Simulation summary

With WC, we obtain for SrLaCu4Si4 in Cmmm (remark: doubtful: it includes the strain energy of another functional's geometry) an E_mix (ref. SrCu2Si2 and LaCu2Si2, both I4/mmm) of 2.144 meV per atom.